Calculated properties

| compound | symmetry | theory | ratio of bulk to shear moduli (K/G) | longitudinal speed of sound [km/s] | transverse elastic wave velocity v$_{t}$ [km/s] | mean acoustic wave velocity [km/s] | Debye characteristic temperature [K] | κ$_{L}$,min [W/(m K)] |
|---|---|---|---|---|---|---|---|---|
| MgFeTeO$_{6}$ | P312 | r²SCAN+U | 2.04 | 6.32 | 3.44 | 3.84 | 513 | 1.5 |